{"compound": "FeBi2", "space_group": "I4/mcm", "method": "DFT (LDA)", "density of states within about 0.2 eV of the Fermi level [states/eV per atom]": 1.041, "spin polarisation near the Fermi level [%]": -54.43, "largest spin moment on one atom [μB]": 2.129}
{"compound": "TiCu2Al", "space_group": "Fm-3m", "system": "+1.5% uniaxial strain along [110]", "method": "DFT-HSE06", "density of states within about 0.2 eV of the Fermi level [states/eV per atom]": 0.337, "mean Fermi velocity [10⁵ m/s]": 6.399, "energy relative to the unstrained cell [meV/atom]": 0.903, "uniaxial stress, positive in tension [GPa]": 1.693}
{"compound": "Ag2Cu3Al3", "space_group": "R32, No. 155", "system": "using the Ag2Zn3Al3 cell parameters", "method": "OFR2", "density of states within about 0.2 eV of the Fermi level [states/eV per atom]": 0.335}
{"compound": "BeAg2PbTe4", "space_group": "I-42m, No. 121", "method": "r²SCAN+rVV10", "density of states within about 0.2 eV of the Fermi level [states/eV per atom]": 0.456}
{"compound": "NbWC", "space_group": "P3m1, No. 156", "method": "DFT-r2SCAN", "density of states within about 0.2 eV of the Fermi level [states/eV per atom]": 0.350, "mean Fermi velocity [10⁵ m/s]": 6.589, "Drude plasma energy (mean over directions) [eV]": 5.757, "Drude plasma energy (in the basal plane) [eV]": 5.538, "Drude plasma energy (along c) [eV]": 6.171, "resistivity times mean free path, ρλ (mean over directions) [10⁻¹⁶ Ω m²]": 10.67}
{"compound": "YRhAu2", "space_group": "P4/mmm, No. 123", "method": "DFT-HSE06", "density of states within about 0.2 eV of the Fermi level [states/eV per atom]": 0.112}
{"compound": "YbHgSn", "space_group": "P63mc, No. 186", "system": "(0001) biaxial strain, ε = +1%", "method": "r²SCAN+SOC", "remark": "doubtful", "density of states within about 0.2 eV of the Fermi level [states/eV per atom]": 3.253}
{"compound": "SbP3", "space_group": "R32, No. 155", "system": "using the AsP3 cell parameters", "method": "TASK", "density of states within about 0.2 eV of the Fermi level [states/eV per atom]": 0.356, "mean Fermi velocity [10⁵ m/s]": 4.467}
{"compound": "La2InCd", "space_group": "P4/mmm, No. 123", "method": "DFT-r2SCAN", "density of states within about 0.2 eV of the Fermi level [states/eV per atom]": 0.999, "mean Fermi velocity [10⁵ m/s]": 2.574}
{"compound": "Ca2Ga2In", "space_group": "Immm, No. 71", "method": "HSEsol", "density of states within about 0.2 eV of the Fermi level [states/eV per atom]": 0.485}
{"compound": "RuPt", "space_group": "P4/nmm", "method": "DFT-HSE06", "density of states within about 0.2 eV of the Fermi level [states/eV per atom]": 0.583, "mean Fermi velocity [10⁵ m/s]": 7.700}
{"compound": "MgTa2C", "space_group": "R3m", "method": "vdW-DF2", "density of states within about 0.2 eV of the Fermi level [states/eV per atom]": 0.397, "mean Fermi velocity [10⁵ m/s]": 2.937}
{"compound": "HfRePtSe6", "space_group": "P3m1, No. 156", "system": "using the HfZrPtSe6 cell parameters", "method": "r²SCAN+rVV10", "density of states within about 0.2 eV of the Fermi level [states/eV per atom]": 0.177, "spin polarisation near the Fermi level [%]": -12.53, "largest spin moment on one atom [μB]": 2.189}
{"compound": "Ca2NiPtGa", "space_group": "Imm2, No. 44", "system": "under 6 GPa pressure", "method": "DFT (LDA)", "density of states within about 0.2 eV of the Fermi level [states/eV per atom]": 0.502}
{"compound": "HfPtAgCu", "space_group": "I-4m2", "system": "on the lattice of HfPtPdCu", "method": "DFT-HSE06", "density of states within about 0.2 eV of the Fermi level [states/eV per atom]": 0.275, "mean Fermi velocity [10⁵ m/s]": 4.470}
{"compound": "Ta2CuAl5", "space_group": "P4/mmm, No. 123", "method": "DFT-r2SCAN", "density of states within about 0.2 eV of the Fermi level [states/eV per atom]": 0.485}
{"compound": "Au2AgGa2", "space_group": "P-3m1, No. 164", "method": "r²SCAN-L", "density of states within about 0.2 eV of the Fermi level [states/eV per atom]": 0.301}
{"compound": "Pt8NiPd", "space_group": "P4/m, No. 83", "system": "(001) biaxial strain, ε = -0.8%", "method": "DFT-PBEsol", "density of states within about 0.2 eV of the Fermi level [states/eV per atom]": 1.682, "spin polarisation near the Fermi level [%]": -14.33, "largest spin moment on one atom [μB]": 0.622, "energy relative to the unstrained cell [meV/atom]": 1.555, "mean in-plane stress, positive in tension [GPa]": -2.264}
{"compound": "Ta2Se3", "space_group": "P21/m, No. 11", "system": "(010) biaxial strain, ε = -3%", "method": "r²SCAN-L", "density of states within about 0.2 eV of the Fermi level [states/eV per atom]": 0.405, "energy relative to the unstrained cell [meV/atom]": 18.59, "mean in-plane stress, positive in tension [GPa]": -5.029}
{"compound": "PbGe7", "space_group": "Pmm2, No. 25", "method": "EV93", "density of states within about 0.2 eV of the Fermi level [states/eV per atom]": 0.035}
{"compound": "ZrOsGa", "space_group": "P-62m, No. 189", "method": "DFT-HSE06", "density of states within about 0.2 eV of the Fermi level [states/eV per atom]": 0.200}
{"compound": "In2GeS", "space_group": "R-3m, No. 166", "system": "using the In2SiS cell parameters", "method": "DFT-PBEsol", "density of states within about 0.2 eV of the Fermi level [states/eV per atom]": 0.391, "mean Fermi velocity [10⁵ m/s]": 8.464}
{"compound": "La3N2", "space_group": "R-3m", "method": "LDA (VWN)", "density of states within about 0.2 eV of the Fermi level [states/eV per atom]": 0.733}
{"compound": "α-Sn", "system": "(111) biaxial strain, ε = -1%", "method": "r²SCAN+SOC", "density of states within about 0.2 eV of the Fermi level [states/eV per atom]": 0.036}
{"compound": "Sc3NiZn2", "space_group": "P4/mmm, No. 123", "method": "AM05", "density of states within about 0.2 eV of the Fermi level [states/eV per atom]": 0.775}
{"compound": "LuRh3B2", "space_group": "P6/mmm", "method": "PBEsol+SOC", "density of states within about 0.2 eV of the Fermi level [states/eV per atom]": 0.378}
{"compound": "TiNi3Li2", "space_group": "P4/mmm", "system": "on the lattice of TiNi3Zn2", "method": "MGGAC", "density of states within about 0.2 eV of the Fermi level [states/eV per atom]": 0.671}
{"compound": "LiCu6Ge", "space_group": "P-6m2, No. 187", "method": "DFT-r2SCAN", "density of states within about 0.2 eV of the Fermi level [states/eV per atom]": 0.263}
{"compound": "Ca4Zn", "space_group": "I4/mmm, No. 139", "system": "using the Sr4Zn cell parameters", "method": "DFT-PBEsol", "density of states within about 0.2 eV of the Fermi level [states/eV per atom]": 1.164}
{"compound": "ScTi3N4", "space_group": "Pm-3m, No. 221", "system": "using the ScHf3N4 cell parameters", "method": "DFT-HSE06", "density of states within about 0.2 eV of the Fermi level [states/eV per atom]": 0.358}
{"compound": "KTlSi", "space_group": "P-6m2", "method": "DFT (LDA)", "density of states within about 0.2 eV of the Fermi level [states/eV per atom]": 0.124}
{"compound": "Fe4Al3", "space_group": "I4/mmm", "method": "r²SCAN+SOC", "density of states within about 0.2 eV of the Fermi level [states/eV per atom]": 0.445, "largest spin moment on one atom [μB]": 2.603, "largest orbital moment on one atom, in size [μB]": 0.049}